First-principles data

RPBE + dilute-defect thermodynamics with r2SCAN vibrations predicts that a Mo antisite on the Si site (Mo<sub>Si</sub>) in Mo<sub>5</sub>Si<sub>3</sub> in I4/mcm, tetragonal (site of multiplicity 4 and symmetry 422) (remark: not checked against measurements) has a log10 of the equilibrium defect site fraction (per lattice site) at 400 °C, on-stoichiometry of -14.9, a log10 c<sub>eq</sub> (per lattice site) at 400 °C, Mo-rich by 0.2 at.% of -9.5 and a log10 c<sub>eq</sub> (per lattice site) at 400 °C, Si-rich by 0.2 at.% of -21.3. RPBE + dilute-defect thermodynamics with r2SCAN vibrations predicts that Co vacancy in CoSi2 in Fm-3m (remark: the same calculation in r2SCAN missed its lab check on diffusion in compounds; the vibrations may not be converged with the k-points) has a log10 of the equilibrium defect site fraction (per lattice site) at 400 °C, on-stoichiometry of -6.5, a log10 c<sub>eq</sub> (per lattice site) at 400 °C, Co-rich by 0.2 at.% of -10.3 and a log10 c<sub>eq</sub> (per lattice site) at 400 °C, Si-rich by 0.2 at.% of -3.8. RPBE + dilute-defect thermodynamics with r2SCAN vibrations predicts that interstitial Y (Y<sub>i</sub>) in YSi in Cmcm, orthorhombic (lowest-energy non-dumbbell interstitial found, in an open site) (remark: not checked against measurements) has a log10 of the equilibrium defect site fraction (per lattice site) at 400 °C, on-stoichiometry of -46.2, a log10 c<sub>eq</sub> (per lattice site) at 400 °C, Si-rich by 0.2 at.% of -53.3 and a log10 c<sub>eq</sub> (per lattice site) at 400 °C, Y-rich by 0.2 at.% of -34.8. r2SCAN + dilute-defect thermodynamics with r2SCAN vibrations gives Nb vacancy in NbSi2 in P6222 (remark: this method missed its lab check on diffusion in compounds) a log10 of the equilibrium defect site fraction (per lattice site) at 400 °C, on-stoichiometry of -17.5, a log10 c<sub>eq</sub> (per lattice site) at 400 °C, Nb-rich by 0.2 at.% of -32.2 and a log10 c<sub>eq</sub> (per lattice site) at 400 °C, Si-rich by 0.2 at.% of -3.8. r2SCAN + dilute-defect thermodynamics with r2SCAN vibrations predicts that a Zr antisite on the Al site (Zr<sub>Al</sub>) in Al<sub>3</sub>Zr in I4/mmm, tetragonal (Al3Zr-type (D0_23) structure, site symmetry -4m2, multiplicity 4) (remark: not checked against measurements) has a log10 of the equilibrium defect site fraction (per lattice site) at 400 °C, on-stoichiometry of -14.6, a log10 c<sub>eq</sub> (per lattice site) at 400 °C, Al-rich by 0.2 at.% of -26.1 and a log10 c<sub>eq</sub> (per lattice site) at 400 °C, Zr-rich by 0.2 at.% of -5.2. PBEsol + dilute-defect thermodynamics with r2SCAN vibrations predicts that an Al-site vacancy (V<sub>Al</sub>) in Al<sub>2</sub>Ti in Cmmm, orthorhombic (Wyckoff multiplicity 4, site symmetry m2m, a < b) (remark: the same calculation in r2SCAN missed its lab check on diffusion in compounds) has a log10 of the equilibrium defect site fraction (per lattice site) at 400 °C, on-stoichiometry of -17.0, a log10 c<sub>eq</sub> (per lattice site) at 400 °C, Al-rich by 0.2 at.% of -18.8 and a log10 c<sub>eq</sub> (per lattice site) at 400 °C, Ti-rich by 0.2 at.% of -15.2. r2SCAN + dilute-defect thermodynamics with r2SCAN vibrations gives Ca on Al's site paired with interstitial Al in Al2Ca in Fd-3m (lowest such form found) (remark: not checked against measurements) a log10 of the equilibrium defect site fraction (per lattice site) at 400 °C, on-stoichiometry of -27.1, a log10 c<sub>eq</sub> (per lattice site) at 400 °C, Al-rich by 0.2 at.% of -31.7 and a log10 c<sub>eq</sub> (per lattice site) at 400 °C, Ca-rich by 0.2 at.% of -20.7. RPBE + dilute-defect thermodynamics with r2SCAN vibrations predicts that an Al-site vacancy (V<sub>Al</sub>) in Al<sub>8</sub>Mo<sub>3</sub> in C2/m, monoclinic (4-fold Wyckoff position on a mirror plane (site symmetry m), lowest form of this kind found, cell angle β of 101°) (remark: the same calculation in r2SCAN missed its lab check on diffusion in compounds) has a log10 of the equilibrium defect site fraction (per lattice site) at 400 °C, on-stoichiometry of -14.0, a log10 c<sub>eq</sub> (per lattice site) at 400 °C, Al-rich by 0.2 at.% of -16.6 and a log10 c<sub>eq</sub> (per lattice site) at 400 °C, Mo-rich by 0.2 at.% of -11.6. RPBE + dilute-defect thermodynamics with r2SCAN vibrations predicts that a Rh antisite on the Si site (Rh<sub>Si</sub>) in RhSi in Pnma, orthorhombic (remark: not checked against measurements) has a log10 of the equilibrium defect site fraction (per lattice site) at 400 °C, on-stoichiometry of -20.6, a log10 c<sub>eq</sub> (per lattice site) at 400 °C, Rh-rich by 0.2 at.% of -2.7 and a log10 c<sub>eq</sub> (per lattice site) at 400 °C, Si-rich by 0.2 at.% of -36.1. RPBE + dilute-defect thermodynamics with r2SCAN vibrations predicts that antisite–interstitial pair (Al_Cu + Cu_i) in CuAl<sub>2</sub> in I4/mcm, tetragonal (energetically most favorable configuration among those sampled) (remark: not checked against measurements) has a log10 of the equilibrium defect site fraction (per lattice site) at 400 °C, on-stoichiometry of -7.1, a log10 c<sub>eq</sub> (per lattice site) at 400 °C, Al-rich by 0.2 at.% of -6.7 and a log10 c<sub>eq</sub> (per lattice site) at 400 °C, Cu-rich by 0.2 at.% of -7.5. r2SCAN + dilute-defect thermodynamics with r2SCAN vibrations predicts that interstitial Zr (Zr<sub>i</sub>) in Zr<sub>2</sub>Si in I4/mcm, tetragonal (lowest-energy non-dumbbell interstitial found, in an open site) (remark: not checked against measurements; uses lower magnetic states in which it wasn't relaxed) has a log10 of the equilibrium defect site fraction (per lattice site) at 400 °C, on-stoichiometry of -44.0, a log10 c<sub>eq</sub> (per lattice site) at 400 °C, Si-rich by 0.2 at.% of -49.1 and a log10 c<sub>eq</sub> (per lattice site) at 400 °C, Zr-rich by 0.2 at.% of -37.1. RPBE + dilute-defect thermodynamics with r2SCAN vibrations predicts that an Al antisite on the Ru site (Al<sub>Ru</sub>) in RuAl in Pm-3m, cubic (remark: not checked against measurements; uses lower magnetic states in which it wasn't relaxed) has a log10 of the equilibrium defect site fraction (per lattice site) at 400 °C, on-stoichiometry of -7.4, a log10 c<sub>eq</sub> (per lattice site) at 400 °C, Al-rich by 0.2 at.% of -2.7 and a log10 c<sub>eq</sub> (per lattice site) at 400 °C, Ru-rich by 0.2 at.% of -12.0. r2SCAN + dilute-defect thermodynamics with r2SCAN vibrations gives a W antisite on the Al site (W<sub>Al</sub>) in Al<sub>5</sub>W in P6<sub>3</sub>22, hexagonal (2-fold Wyckoff position with symmetry 3.2, lowest-energy form of this kind found) (remark: not checked against measurements) a log10 of the equilibrium defect site fraction (per lattice site) at 400 °C, on-stoichiometry of -12.3, a log10 c<sub>eq</sub> (per lattice site) at 400 °C, Al-rich by 0.2 at.% of -20.4 and a log10 c<sub>eq</sub> (per lattice site) at 400 °C, W-rich by 0.2 at.% of -2.7. PBEsol + dilute-defect thermodynamics with r2SCAN vibrations predicts that interstitial Al in Al2Sc in Fd-3m (Al-Sc dumbbell on Sc's site, oriented about ⟨1-11⟩) (remark: not checked against measurements) has a log10 of the equilibrium defect site fraction (per lattice site) at 400 °C, on-stoichiometry of -24.4, a log10 c<sub>eq</sub> (per lattice site) at 400 °C, Al-rich by 0.2 at.% of -22.1 and a log10 c<sub>eq</sub> (per lattice site) at 400 °C, Sc-rich by 0.2 at.% of -26.7. r2SCAN + dilute-defect thermodynamics with r2SCAN vibrations gives Os on Al's site paired with interstitial Al in Os2Al3 in I4/mmm (lowest such form found) (remark: not checked against measurements; uses lower magnetic states in which it wasn't relaxed) a log10 of the equilibrium defect site fraction (per lattice site) at 400 °C, on-stoichiometry of -48.9, a log10 c<sub>eq</sub> (per lattice site) at 400 °C, Al-rich by 0.2 at.% of -53.8 and a log10 c<sub>eq</sub> (per lattice site) at 400 °C, Os-rich by 0.2 at.% of -44.0. RPBE + dilute-defect thermodynamics with r2SCAN vibrations predicts that a Ti antisite on the Si site (Ti<sub>Si</sub>) in TiSi<sub>2</sub> in Cmcm, orthorhombic (4-fold Wyckoff position with m2m site symmetry, lowest form of this kind found) (remark: not checked against measurements) has a log10 of the equilibrium defect site fraction (per lattice site) at 400 °C, on-stoichiometry of -14.3, a log10 c<sub>eq</sub> (per lattice site) at 400 °C, Si-rich by 0.2 at.% of -19.7 and a log10 c<sub>eq</sub> (per lattice site) at 400 °C, Ti-rich by 0.2 at.% of -3.6. PBEsol + dilute-defect thermodynamics with r2SCAN vibrations gives an Al-site vacancy (V<sub>Al</sub>) in Al<sub>3</sub>Hf in I4/mmm, tetragonal (Strukturbericht D022, Wyckoff position of multiplicity 4, point symmetry -4m2) (remark: the same calculation in r2SCAN missed its lab check on diffusion in compounds) a log10 of the equilibrium defect site fraction (per lattice site) at 400 °C, on-stoichiometry of -19.5, a log10 c<sub>eq</sub> (per lattice site) at 400 °C, Al-rich by 0.2 at.% of -22.0 and a log10 c<sub>eq</sub> (per lattice site) at 400 °C, Hf-rich by 0.2 at.% of -17.9. r2SCAN + dilute-defect thermodynamics with r2SCAN vibrations predicts that antisite–interstitial pair (Al_Ni + Ni_i) in Al<sub>3</sub>Ni in Pnma, orthorhombic (energetically most favorable configuration among those sampled) (remark: not checked against measurements) has a log10 of the equilibrium defect site fraction (per lattice site) at 400 °C, on-stoichiometry of -14.1, a log10 c<sub>eq</sub> (per lattice site) at 400 °C, Al-rich by 0.2 at.% of -12.4 and a log10 c<sub>eq</sub> (per lattice site) at 400 °C, Ni-rich by 0.2 at.% of -15.4. r2SCAN + dilute-defect thermodynamics with r2SCAN vibrations predicts that a Rh antisite on the Al site (Rh<sub>Al</sub>) in RhAl in Pm-3m, cubic (remark: not checked against measurements) has a log10 of the equilibrium defect site fraction (per lattice site) at 400 °C, on-stoichiometry of -17.3, a log10 c<sub>eq</sub> (per lattice site) at 400 °C, Al-rich by 0.2 at.% of -28.0 and a log10 c<sub>eq</sub> (per lattice site) at 400 °C, Rh-rich by 0.2 at.% of -6.7. PBEsol + dilute-defect thermodynamics with r2SCAN vibrations predicts that a Cu-site vacancy (V<sub>Cu</sub>) in Cu<sub>2</sub>Al<sub>3</sub> in P-3m1, trigonal (remark: the same calculation in r2SCAN missed its lab check on diffusion in compounds) has a log10 of the equilibrium defect site fraction (per lattice site) at 400 °C, on-stoichiometry of -1.8, a log10 c<sub>eq</sub> (per lattice site) at 400 °C, Al-rich by 0.2 at.% of -1.7 and a log10 c<sub>eq</sub> (per lattice site) at 400 °C, Cu-rich by 0.2 at.% of -1.8. r2SCAN + dilute-defect thermodynamics with r2SCAN vibrations predicts that a Zr-site vacancy (V<sub>Zr</sub>) in ZrAl in Cmcm, orthorhombic (remark: this method missed its lab check on diffusion in compounds; uses lower magnetic states in which it wasn't relaxed) has a log10 of the equilibrium defect site fraction (per lattice site) at 400 °C, on-stoichiometry of -21.9, a log10 c<sub>eq</sub> (per lattice site) at 400 °C, Al-rich by 0.2 at.% of -18.2 and a log10 c<sub>eq</sub> (per lattice site) at 400 °C, Zr-rich by 0.2 at.% of -25.5. r2SCAN + dilute-defect thermodynamics with r2SCAN vibrations predicts that interstitial Si (Si<sub>i</sub>) in RuSi in Pm-3m, cubic (two Si atoms sharing one Si site, pair axis roughly ∥ ⟨02-1⟩) (remark: not checked against measurements) has a log10 of the equilibrium defect site fraction (per lattice site) at 400 °C, on-stoichiometry of -43.9, a log10 c<sub>eq</sub> (per lattice site) at 400 °C, Ru-rich by 0.2 at.% of -44.3 and a log10 c<sub>eq</sub> (per lattice site) at 400 °C, Si-rich by 0.2 at.% of -43.5. r2SCAN + dilute-defect thermodynamics with r2SCAN vibrations gives antisite–interstitial pair (Hf_Al + Al_i) in HfAl in Cmcm, orthorhombic (energetically most favorable configuration among those sampled) (remark: not checked against measurements) a log10 of the equilibrium defect site fraction (per lattice site) at 400 °C, on-stoichiometry of -28.5, a log10 c<sub>eq</sub> (per lattice site) at 400 °C, Al-rich by 0.2 at.% of -31.9 and a log10 c<sub>eq</sub> (per lattice site) at 400 °C, Hf-rich by 0.2 at.% of -25.0. RPBE + dilute-defect thermodynamics with r2SCAN vibrations gives an Al-site vacancy (V<sub>Al</sub>) in OsAl in Pm-3m, cubic (remark: the same calculation in r2SCAN missed its lab check on diffusion in compounds; uses lower magnetic states in which it wasn't relaxed) a log10 of the equilibrium defect site fraction (per lattice site) at 400 °C, on-stoichiometry of -23.1, a log10 c<sub>eq</sub> (per lattice site) at 400 °C, Al-rich by 0.2 at.% of -25.1 and a log10 c<sub>eq</sub> (per lattice site) at 400 °C, Os-rich by 0.2 at.% of -21.2. RPBE + dilute-defect thermodynamics with r2SCAN vibrations gives a Si-site vacancy (V<sub>Si</sub>) in W<sub>5</sub>Si<sub>3</sub> in I4/mcm, tetragonal (site of multiplicity 4 and symmetry 422) (remark: the same calculation in r2SCAN missed its lab check on diffusion in compounds) a log10 of the equilibrium defect site fraction (per lattice site) at 400 °C, on-stoichiometry of -5.8, a log10 c<sub>eq</sub> (per lattice site) at 400 °C, Si-rich by 0.2 at.% of -7.9 and a log10 c<sub>eq</sub> (per lattice site) at 400 °C, W-rich by 0.2 at.% of -5.0. r2SCAN + dilute-defect thermodynamics with r2SCAN vibrations gives interstitial vanadium in Al<sub>3</sub>V in I4/mmm, tetragonal (V-V dumbbell on V site, lowest-energy form found, D0_22 structure) (remark: not checked against measurements; uses lower magnetic states in which it wasn't relaxed) a log10 of the equilibrium defect site fraction (per lattice site) at 400 °C, on-stoichiometry of -36.1, a log10 c<sub>eq</sub> (per lattice site) at 400 °C, Al-rich by 0.2 at.% of -43.2 and a log10 c<sub>eq</sub> (per lattice site) at 400 °C, V-rich by 0.2 at.% of -30.8. PBEsol + dilute-defect thermodynamics with r2SCAN vibrations predicts that interstitial La in Al2La in Fd-3m (in an open site, not as a dumbbell, lowest such form found) (remark: not checked against measurements) has a log10 of the equilibrium defect site fraction (per lattice site) at 400 °C, on-stoichiometry of -40.0, a log10 c<sub>eq</sub> (per lattice site) at 400 °C, Al-rich by 0.2 at.% of -45.7 and a log10 c<sub>eq</sub> (per lattice site) at 400 °C, La-rich by 0.2 at.% of -33.2. PBEsol + dilute-defect thermodynamics with r2SCAN vibrations gives an Al antisite on the Re site (Al<sub>Re</sub>) in Re<sub>2</sub>Al in I4/mmm, tetragonal (remark: not checked against measurements) a log10 of the equilibrium defect site fraction (per lattice site) at 400 °C, on-stoichiometry of -10.1, a log10 c<sub>eq</sub> (per lattice site) at 400 °C, Al-rich by 0.2 at.% of -2.7 and a log10 c<sub>eq</sub> (per lattice site) at 400 °C, Re-rich by 0.2 at.% of -17.6. r2SCAN + dilute-defect thermodynamics with r2SCAN vibrations predicts that interstitial Si (Si<sub>i</sub>) in Pt<sub>2</sub>Si in I4/mmm, tetragonal (lowest-energy non-dumbbell interstitial found, in an open site) (remark: not checked against measurements) has a log10 of the equilibrium defect site fraction (per lattice site) at 400 °C, on-stoichiometry of -21.3, a log10 c<sub>eq</sub> (per lattice site) at 400 °C, Pt-rich by 0.2 at.% of -28.1 and a log10 c<sub>eq</sub> (per lattice site) at 400 °C, Si-rich by 0.2 at.% of -9.3. RPBE + dilute-defect thermodynamics with r2SCAN vibrations gives a Ni-site vacancy (V<sub>Ni</sub>) in NiSi<sub>2</sub> in Fm-3m, cubic (remark: the same calculation in r2SCAN missed its lab check on diffusion in compounds; which defect holds an off-stoichiometry is unsure) a log10 of the equilibrium defect site fraction (per lattice site) at 400 °C, on-stoichiometry of -5.2, a log10 c<sub>eq</sub> (per lattice site) at 400 °C, Ni-rich by 0.2 at.% of -7.2 and a log10 c<sub>eq</sub> (per lattice site) at 400 °C, Si-rich by 0.2 at.% of -2.6. r2SCAN + dilute-defect thermodynamics with r2SCAN vibrations gives a Si antisite on the Rh site (Si<sub>Rh</sub>) in Rh<sub>2</sub>Si in Pnma, orthorhombic (Wyckoff multiplicity 4, site symmetry .m., lowest-energy configuration found) (remark: not checked against measurements) a log10 of the equilibrium defect site fraction (per lattice site) at 400 °C, on-stoichiometry of -18.2, a log10 c<sub>eq</sub> (per lattice site) at 400 °C, Rh-rich by 0.2 at.% of -26.2 and a log10 c<sub>eq</sub> (per lattice site) at 400 °C, Si-rich by 0.2 at.% of -2.8. RPBE + dilute-defect thermodynamics with r2SCAN vibrations predicts that an Al-site vacancy (V<sub>Al</sub>) in Al<sub>3</sub>Nb in I4/mmm, tetragonal (D0_22 phase, 2-fold Wyckoff position with site symmetry 4/mmm) (remark: the same calculation in r2SCAN missed its lab check on diffusion in compounds) has a log10 of the equilibrium defect site fraction (per lattice site) at 400 °C, on-stoichiometry of -12.8, a log10 c<sub>eq</sub> (per lattice site) at 400 °C, Al-rich by 0.2 at.% of -15.8 and a log10 c<sub>eq</sub> (per lattice site) at 400 °C, Nb-rich by 0.2 at.% of -10.6.